1. In₅Ru₂Mg₃ (Cm): r2SCAN net spin moment 0.00 μB per atom
2. Ru₂Sc₂Hg₃BaO₁₂ (Pn3̄): r2SCAN+rVV10 mean atomic volume 12.2 Å³/atom